First-principles data

WMoS4 (P-6m2) (+1.2% uniaxial strain along [0001]) was studied in PBE+D3(BJ), where its energy relative to the unstrained cell equals 0.345 meV/atom and its uniaxial stress, positive in tension equals 0.707 GPa. Within PET-OMat-S (machine-learned potential), ordered Hf1.5Ti0.5NbN3 (P-3m1) (-0.75% biaxial strain in the (0001) plane) is found to have an energy relative to the unstrained cell of 1.502 meV/atom and a mean in-plane stress, positive in tension of -2.899 GPa. Within MACE-MPA-0 (machine-learned potential), NbWCo4 (F-43m) (-3% uniaxial strain along [001]) is found to have an energy relative to the unstrained cell of 7.892 meV/atom and a uniaxial stress, positive in tension of -6.780 GPa. ordered SnS1.75Se0.25 (P3m1) (-1.2% biaxial strain in the (0001) plane) was studied in PET-MAD-S 1.6+D3(BJ) (machine-learned potential), where its energy relative to the unstrained cell equals 3.435 meV/atom and its mean in-plane stress, positive in tension equals -2.006 GPa. Ni2MnGa (I4/mmm) (+3% uniaxial strain along [100]) was studied in MACE-MPA-0 (machine-learned potential), where its energy relative to the unstrained cell equals 2.741 meV/atom and its uniaxial stress, positive in tension equals 2.062 GPa. Within PET-OMAD-S (machine-learned potential), Ba2CaHf3O9 (Amm2) (-2.4% uniaxial strain along [100]) is found to have an energy relative to the unstrained cell of 7.752 meV/atom and a uniaxial stress, positive in tension of -7.469 GPa. Within PET-OMAD-S (machine-learned potential), ordered ZnS0.2Se0.6Te0.2 (Imm2) (-0.8% biaxial strain in the (001) plane) is found to have an energy relative to the unstrained cell of 0.718 meV/atom and a mean in-plane stress, positive in tension of -0.633 GPa. Within PET-OMat-S (machine-learned potential), KHAs2O6 (P2_1/c) (+2.4% biaxial strain in the (100) plane) is found to have an energy relative to the unstrained cell of 2.869 meV/atom and a mean in-plane stress, positive in tension of 1.233 GPa. Within PET-OMat-S (machine-learned potential), In3AlN3Sb (Pmm2) (+3.6% shear strain between [100] and [001]) is found to have an energy relative to the unstrained cell of 3.680 meV/atom and a shear stress of 1.701 GPa. Within PET-OMat-S (machine-learned potential), Mo3Fe3AlGe (Pm) (+2.4% biaxial strain in the (010) plane) is found to have an energy relative to the unstrained cell of 15.25 meV/atom and a mean in-plane stress, positive in tension of 6.927 GPa. Within PBE, GeSi2O6 (C2) (+0.5% uniaxial strain along [010]) is found to have an energy relative to the unstrained cell of -0.001 meV/atom and a uniaxial stress, positive in tension of 0.339 GPa. HfSnS4 (P3m1) (+0.75% shear strain between [1-100] and [11-20]) was studied in r2SCAN+D3(BJ), where its energy relative to the unstrained cell equals 0.249 meV/atom and its shear stress equals 0.420 GPa. Within EAM (force field), TaTiWMo (Pmmn) (+1.5% uniaxial strain along [100]) is found to have an energy relative to the unstrained cell of 2.295 meV/atom and a uniaxial stress, positive in tension of 2.902 GPa. Within PBE, wurtzite aluminum nitride (+2.4% shear strain between [0001] and [1-100]) is found to have an energy relative to the unstrained cell of 2.142 meV/atom and a shear stress of 2.689 GPa. Within LDA, MoSTe (P-3m1) (+0.8% biaxial strain in the (0001) plane) is found to have an energy relative to the unstrained cell of 1.850 meV/atom and a mean in-plane stress, positive in tension of 1.760 GPa. Within EAM (force field), Ag4CuAl5 (P-6m2) (-2.25% uniaxial strain along [0001], other dimensions held) (remark: doubtful: it relaxed to a cell whose proportions differ from the given one's by over 8%) is found to have an energy relative to the unstrained cell of 4.221 meV/atom and a uniaxial stress, positive in tension of -3.791 GPa. Within MACE-MPA-0 (machine-learned potential), ReCrO4 (Immm) (+1.5% uniaxial strain along [001]) is found to have an energy relative to the unstrained cell of 2.122 meV/atom and a uniaxial stress, positive in tension of 4.110 GPa. Within WC, Cs2PdI6 (I4/mmm) (+1% biaxial strain in the (001) plane, other dimensions held) is found to have an energy relative to the unstrained cell of 0.735 meV/atom and a mean in-plane stress, positive in tension of 0.325 GPa. InSn3 (Fm-3m) (-0.8% uniaxial strain along [111]) was studied in MACE-MPA-0 (machine-learned potential), where its energy relative to the unstrained cell equals 0.204 meV/atom and its uniaxial stress, positive in tension equals -0.302 GPa. Within PBE+D3(BJ), ordered SnS1.5Se0.5 (P3m1) (-2% biaxial strain in the (0001) plane) is found to have an energy relative to the unstrained cell of 8.775 meV/atom and a mean in-plane stress, positive in tension of -3.068 GPa. Within PBEsol, R-phase bismuth ferrite (-3% uniaxial strain along [1-100], other dimensions held) (remark: doubtful) is found to have an energy relative to the unstrained cell of 8.594 meV/atom. Within PBEsol, CoNiB2 (P21/m) (-0.8% uniaxial strain along [001]) is found to have an energy relative to the unstrained cell of 0.546 meV/atom and a uniaxial stress, positive in tension of -2.797 GPa. Within PET-OMat-S (machine-learned potential), MnSnTa2O8 (C2/m) (+0.8% biaxial strain in the (100) plane) is found to have an energy relative to the unstrained cell of 0.753 meV/atom and a mean in-plane stress, positive in tension of 0.985 GPa. defect chalcopyrite ZnGa2S4 (I-4) (-0.5% uniaxial strain along [100]) was studied in PET-OMAD-S (machine-learned potential), where its energy relative to the unstrained cell equals 0.074 meV/atom and its uniaxial stress, positive in tension equals -0.237 GPa.